DFT results

CrRh2(0 0 1) surface (I4_1/amd, tetragonal), t_film = 22.6 Å
functional: r2SCAN
remark: doubtful
net spin moment: 0.65 Bohr magnetons per atom